Computed values

When orthopyroxene magnesium metagermanate (biaxially strained by -0.75% in the (001) plane) is calculated with HSE, the electron effective mass is 0.39 m_e.
We ran r²SCAN on ordered ScTa$_{0.5}$Nb$_{0.5}$N$_{2}$O (Pm, no. 6) (remark: doubtful) and found that its electron effective mass is 1.44 m_e.
When C$_{4}$Cl$_{6}$Ge$_{2}$O$_{4}$Ru (P2$_{1}$/c, no. 14) (at 3 GPa) is calculated with rVV10 (remark: doubtful), the electron effective mass is 3.23 m_e.
We ran GGA-PBEsol on NaAl2S3I (Cm) and found that its electron effective mass is 0.35 m_e.
When C$_{10}$H$_{4}$Br$_{2}$N$_{4}$S$_{4}$ (P2$_{1}$/c, no. 14) (at 2 GPa) is calculated with HISS, the electron effective mass is 1.36 m_e.
We ran GGA-PBEsol on stannite copper zinc germanium sulfide (I$\bar{4}$2m, no. 121) (+3% strain along [001], no Poisson relaxation) (remark: doubtful: the gap is so narrow that the bands may be inverted) and found that its electron effective mass is 0.08 m_e.
When Bi$_{2}$GeTe$_{4}$ (R$\bar{3}$m, no. 166) (biaxially strained by -1% in the (10$\bar{1}$0) plane) is calculated with DFT-LDA, the electron effective mass is 0.13 m_e.
When FeHf$_{2}$KO$_{6}$ (Amm2, no. 38) is calculated with r²SCAN (remark: not the ground state; doubtful), the electron effective mass is 5.09 m_e.
We ran SCAN on BrPbSbSr (R3m, no. 160) and found that its electron effective mass is 0.23 m_e.
When MgP$_{2}$ (Cmce, no. 64) is calculated with GGA-PBEsol, the electron effective mass is 0.16 m_e.
When Ga$_{6}$O$_{12}$SSr$_{4}$ (I$\bar{4}$3m, no. 217) (under biaxial strain of +2.25% in the (001) plane, other dimensions fixed) is calculated with r²SCAN, the electron effective mass is 0.41 m_e.
We ran r²SCAN on Ga$_{7}$N$_{2}$P$_{5}$ (I$\bar{4}$m2, no. 119) (+0.75% [001] uniaxial strain) and found that its electron effective mass is 0.12 m_e.
We ran SCAN on HfK$_{2}$Li$_{2}$Te$_{4}$ (C2/m, no. 12) (remark: doubtful) and found that its electron effective mass is 0.35 m_e.
We ran optB88-vdW on LaTlS2 (R-3m) (on the lattice of LaTlSe2) and found that its electron effective mass is 1.22 m_e.
We ran GGA-PBEsol on Ir$_{2}$Sb$_{2}$TaY (Pmn2$_{1}$, no. 31) and found that its electron effective mass is 0.68 m_e.
We ran rVV10 on C$_{2}$Cl$_{16}$Si$_{6}$ (P$\bar{1}$, no. 2) (at 3 GPa) and found that its electron effective mass is 0.96 m_e.
When AsB$_{4}$NP$_{2}$ (Pmm2, no. 25) is calculated with mBEEF, the electron effective mass is 0.33 m_e.
When ordered Hg$_{0.5}$Zn$_{0.5}$O (R$\bar{3}$m, no. 166) (biaxially strained by -1.6% in the (10$\bar{1}$0) plane) is calculated with r²SCAN (remark: doubtful: a label or description may not fit the structure that was computed), the electron effective mass is 0.41 m_e.
When C$_{4}$H$_{3}$N$_{3}$ (Pc, no. 7) is calculated with r2SCAN+D4 (remark: doubtful), the electron effective mass is 3.49 m_e.
We ran GGA-PBEsol on ordered Mg$_{0.25}$Cd$_{0.75}$Se$_{0.5}$Te$_{0.5}$ (Cmm2, no. 35) and found that its electron effective mass is 0.09 m_e.
We ran PBEsol+D3(BJ) on Al$_{4}$GaNP$_{4}$ (Imm2, no. 44) (-2% [001] uniaxial strain) and found that its electron effective mass is 0.20 m_e.
When a 2D form of indium(III) chloride is calculated with HSEsol, the electron effective mass is 0.73 m_e.
When Mg$_{6}$SeTe$_{5}$ (C2/m, no. 12) ([001], [010] shear strain component = +2.4%) is calculated with r²SCAN (remark: doubtful), the electron effective mass is 0.24 m_e.
When barium gallate (Pnma, no. 62) is calculated with r²SCAN, the electron effective mass is 0.36 m_e.